With HSE06 on r²SCAN geometries, we obtain for an O atom (bonded to 3 In and 1 Zn; 3.81 Å from the defect) at an O vacancy (charge 0; the missing O was bonded to 3 In and 1 Ga; nearest metals Ga at 1.6 Å, In at 1.9 Å, In at 2.4 Å, In at 2.4 Å and Ga at 3.5 Å) in amorphous 2:1:2 indium-gallium-zinc oxide (remark: such values missed their lab check; a learned potential made the glass) a ¹⁷O QCC (C_Q) of -1.84 MHz.
Calculations on an O atom (bonded to 1 In, 1 Ga and 1 Zn; 3.30 Å from the defect) at an O vacancy (charge +2; the missing O was bonded to 2 In and 1 Zn; nearest metals Zn at 2.1 Å, In at 2.2 Å, In at 2.4 Å, Ga at 3.1 Å and Ga at 3.4 Å) in InGaZnO4 in the amorphous phase with LAK on r²SCAN geometries (remark: such values missed their lab check; a learned potential made the glass) yield a ¹⁷O QCC (C_Q) of 5.77 MHz.
With LAK on r²SCAN geometries, we obtain for an O atom (bonded to 2 In, 1 Ga and 1 Zn; 2.51 Å from the defect) at an O vacancy (charge 0; the missing O was bonded to 3 In and 1 Zn; nearest metals Zn at 1.5 Å, In at 2.0 Å, In at 2.4 Å, In at 2.7 Å and In at 3.4 Å) in amorphous 3:1:2 indium-gallium-zinc oxide (remark: such values missed their lab check; a learned potential made the glass; includes a lasting rearrangement of the glass) a ¹⁷O QCC (C_Q) of 3.27 MHz.
With r2SCAN, we obtain for an O atom (bonded to 3 In and 1 Ga; 2.97 Å from the defect) at an O vacancy holding two H (charge 0; as two H on metals; the missing O was bonded to 2 In and 2 Zn; nearest metals Zn at 1.9 Å, In at 2.2 Å, Zn at 2.5 Å, In at 2.5 Å and Zn at 3.0 Å) in amorphous 3:1:1 indium-gallium-zinc oxide (remark: such values missed their lab check; a learned potential made the glass) a ¹⁷O QCC (C_Q) of -1.28 MHz and an asymmetry ηQ of the quadrupole coupling tensor of 0.57.
Calculations on an O atom (bonded to 3 Ga at 1.86 to 1.94 Å) (the lower in coupling of 2 such) in Ga2O3 in the amorphous phase (defect-free, quenched sample 4) with r2SCAN (remark: such values missed their lab check; a learned potential made the glass) yield a ¹⁷O QCC (C_Q) of 5.86 MHz and an asymmetry ηQ of the quadrupole coupling tensor of 0.25.
Calculations on an O atom (bonded to 2 In and 1 Zn at 1.91 to 2.09 Å) in amorphous In-Ga-Zn oxide (In:Ga:Zn = 1:2:1) (defect-free, quenched sample 4) with r2SCAN (remark: such values missed their lab check; a learned potential made the glass) yield a ¹⁷O QCC (C_Q) of 5.81 MHz and an asymmetry ηQ of the quadrupole coupling tensor of 0.15.
With r2SCAN, we obtain for an O atom (bonded to 2 In and 2 Zn; 3.43 Å from the defect) at interstitial H (charge +1; as a hydroxyl; nearest metals Zn at 2.5 Å, In at 2.6 Å, Zn at 2.6 Å, Zn at 2.6 Å and Zn at 2.6 Å) in amorphous In-Zn oxide (In:Zn = 1:3) (remark: such values missed their lab check; a learned potential made the glass) a ¹⁷O QCC (C_Q) of 2.51 MHz and an asymmetry ηQ of the quadrupole coupling tensor of 0.47.
With r²SCAN with semicore states, we obtain for an O atom (bonded to 4 In at 2.17 to 2.35 Å) in amorphous 4:2:3 indium-gallium-zinc oxide (defect-free, quenched sample 2) (remark: such values missed their lab check; a learned potential made the glass; the sign means little, as η is near 1) a ¹⁷O QCC (C_Q) of -2.73 MHz.